crystal  symmetry  case  method  remark  net magnetic moment μ [μB per atom]
Co2NiCu  R3m  +2.4% biaxial strain in the (10-10) plane, other dimensions held  AM05  -  0.93
FePtNi6  Fm-3m  -  GGA-PBEsol  -  0.86
Mn6RuPtN2  P4/mmm  +2% biaxial strain in the (110) plane, other dimensions held  GGA-PBE  doubtful  1.24
cryolite-type Na3GdBr6  -  -  PBE+U  -  0.70